(100)-oriented ordered Cd₀.₂Hg₀.₄Zn₀.₄Se surface [Imm2], 4.2 Å film / HSE06 hybrid DFT / mean nearest-neighbour (NN) spacing: 2.480 Å / slab thickness between the outermost nuclei: 2.796 Å / shortest nearest-neighbor distance: 2.378 Å
ZrP₂O₆F₂ [P3̄m1], 2D form, 1 layer / HSE06+D3 / mean nearest-neighbour (NN) spacing: 1.561 Å / distance between the outermost atomic planes: 6.281 Å / a: 5.427 Å